A Mo dopant on a Ge site in rutile GeO2 (charge 0, spin 1, about D2h symmetry, nucleus: Mo with 6 O at 1.97 to 1.99 Å, part of the defect and with the most spin) was studied in HSE (remark: transition-metal guests' couplings missed their lab check; the orbital term is left out, and may be large), where its isotropic ⁹⁵Mo hyperfine coupling a equals 75.5 MHz and its anisotropic ⁹⁵Mo hyperfine constant b (A∥ = a + 2b) equals -14.1 MHz. A Mo dopant on a Si site in β-SiC (3C polytype, charge 0, spin 1, about Td symmetry, nucleus: Mo with 4 C at 2.03 Å, part of the defect and with the most spin) was studied in PBEsol on HSE06 geometries (remark: transition-metal guests' couplings missed their lab check; the orbital term is left out, and may be large), where its isotropic ⁹⁵Mo hyperfine coupling a equals 36.2 MHz and its anisotropic ⁹⁵Mo hyperfine constant b (A∥ = a + 2b) equals 0.00 MHz.